{"formula": "amorphous Ta2O5 with 4.7 OH per nm²", "case": "surface Ta atom (bonded to 6 O; 2.8 Å below the surface's top heavy atom; one of 3 alike)", "xc": "r2SCAN+rVV10", "remark": "one small patch, and a learned potential made the glass; the surface is metastable, as it has a lower form", "shortest bond length Ta-O [Å]": 1.89, "longest bond length Ta-O [Å]": 2.10}